DFT results

## amorphous multicomponent oxide with In, Ga and Zn cations in a mole ratio of 4:1:1, In atom (bonded to 6 O at 2.06 to 2.48 Å), quenched structure 1, no defects
r2SCAN meta-GGA results
remark: such values missed their lab check, which had only other elements; a learned potential made the glass
¹¹⁵In quadrupole coupling C_Q (eQV_zz/h): 306 MHz
η (EFG): 0.20

## Si substituting for Ti at the (101) twin boundary in C54 TiSi2, one antisite atom per 0.80 nm², with a the shortest axis and c the longest
DFT (PBEsol) results
remark: not checked against measurements
lowest segregation energy, referenced to a substitutional site in bulk TiSi2 (negative values favour segregation): -0.48 eV

## Sc segregated at the Σ9 (114)[1-10] symmetric tilt grain boundary in bcc Mo, replacing the most tightly squeezed molybdenum atom, one solute atom for every 0.84 nm²
r2SCAN meta-GGA results
remark: this method missed its lab check
solute segregation energy, referenced to a substitutional site in bulk Mo (negative values favour segregation): 0.73 eV

## the reaction SiFCH3* → CH3* + SiF* on Ir(111)
harmonic transition-state theory on rev-vdW-DF2 results
remark: this method missed its lab check on barriers
log10(k1/s⁻¹), forward step, T = 200 °C: 7.9
log10(k1/s⁻¹), forward step, T = 300 °C: 8.6
log10(k1/s⁻¹), forward step, T = 400 °C: 9.1
log10 of the reverse rate constant in s⁻¹ at 300 °C, per site at unit coverages: 7.0

## α-cristobalite SiO2(101) with OSiMe3 and OH coverages of 2.4 and 2.4 nm⁻², O atom (in C2HF3O2; bonded to H and C) of reacted CF3COOH (turned into C3H4F3O2 (with CH3 from the slab, on Si)), adsorption density 0.61 nm⁻²
r2SCAN+rVV10 results
remark: one of several forms of this termination; other products may be lower
O–H bond length: 0.97 angstrom
O–C bond length: 1.41 angstrom
vertical distance above the highest heavy atom of the adsorbate-free surface: 0.8 angstrom

## the gas-phase dissociative ionization e⁻ + ScBr3 → ScBr2 + Br⁺ + 2 e⁻
B2GP-PLYP-D3(BJ)//ωB97X-D3(BJ) results
remark: not checked against measurements
thermochemical onset at 0 K: 16.27 eV

## amorphous Al2O3 with 7.2 OH per nm²
HSE06//r2SCAN+rVV10 results
remark: one small patch, and a learned potential made the glass; the surface is metastable, as it has a lower form; a thin slab's edges, which may be those of its other face
VBM vs. vacuum: -7.60 eV
conduction-band minimum (CBM) referenced to vacuum: -1.92 eV

## gas-phase reaction Fe(C6H6)(chd) → Fe(chd) + C6H6, chd: 1,3-cyclohexadiene
r2SCAN-D4//PBE0-D3(BJ) results
remark: not checked against measurements
BDE_298: 261.9 kJ/mol